formula; system; method; remark; result
initially bare cubic TaN(100), then modified (N replaced by 3 F: 5.2 per nm²); recoil ejection of F from the surface, kick along the outward normal to the F atom, which has 2 F-Ta bonds to the surface and is outermost, 0.77 nm² cell at 0 K; r²SCAN molecular dynamics; not checked against measurements; outward E_kin of F after escape (estimate for 8.78 eV recoil) 2.62 eV
HF-modified a-InGaZnO₄ (1.7 HF per nm² added to the bare surface); recoil ejection of F from the surface, kick along the outward normal to the F atom, which has 1 F-Ga bond to the surface and lies 0.36 Å below the highest atom, 1.16 nm² cell at 0 K; r²SCAN molecular dynamics; "not checked against measurements; a learned potential made the glass"; "outward E_kin of F after escape (estimate for 6.48 eV recoil) 0.18 eV; outward E_kin of F after escape (estimate for 8.2 eV recoil) 2.13 eV"
fluorinated bixbyite In₂O₃(111) bearing 3.4 F per nm² in bridging sites; recoil ejection of F from the surface, kick along the outward normal to the F atom, which has 3 F-In bonds to the surface and lies 0.32 Å below the highest atom, 1.78 nm² cell at 0 K; r²SCAN molecular dynamics; not checked against measurements; "outward E_kin of F after escape (estimate for 6.236 eV recoil) 0.28 eV; outward E_kin of F after escape (estimate for 8.371 eV recoil) 2.42 eV"